low-density amorphous InGaZnO₄ (4.75 g/cm³), O atom (bonded to 1 Ga and 2 Zn; 3.37 Å from the defect) at an O vacancy (charge 0; the missing O was bonded to 1 In and 3 Zn; nearest metals Zn at 1.6 Å, In at 1.6 Å, Zn at 2.3 Å, Zn at 3.0 Å and Zn at 3.1 Å); DFT-r2SCAN (remark: such values missed their lab check; a learned potential made the glass; includes a lasting rearrangement of the glass); ¹⁷O NMR quadrupolar coupling parameter C_Q 4.87 MHz; asymmetry ηQ of the quadrupole coupling tensor 0.89